DFT results

Task: estimate the optB88-vdW//rev-vdW-DF2 result for the transfer of one chlorine atom from Al(CH₃)₂Cl* to the surface, leaving Al(CH₃)₂*, on NiAl(110) (Al/Ni-terminated, 8.5 preadsorbed CO/nm²) (0.94 nm² cell) (remark: the same calculation in rev-vdW-DF2 missed its lab check on clean surfaces' barriers; the saddle has no imaginary mode on a rigid slab).
Answer: activation barrier from the adsorbed reactant 0.34 eV

Task: estimate the HSE06 ΔSCF on r2SCAN geometries result for the Al_Hf–Sr_Hf center in hafnium zirconate (Pc) (polar orthorhombic phase, Hf and Zr in alternate (001) planes, charge -3, atom: Al with 5 O at 1.82 to 2.18 Å, part of the defect) (remark: such values missed their lab check, which had only other elements).
Answer: core-level Al 2p binding-energy shift (relative to Al on Hf's site at charge -1) -0.48 eV